Computed values

HSE06 predicts that interstitial N in a heterostructure of amorphous HfO2 between TiN(111) electrodes carrying 5.2 extra O per square nanometre (interface 1, 1.6 Å from the electrode's surface plane, 8.6×10¹³ /cm²) (remark: one site in one model; the defect moves or rebonds away from this site; run without spin) has a number of Bader electrons that the electrode gains from the defect of -0.43 and a Bader charge of the N atom of -1.82 e.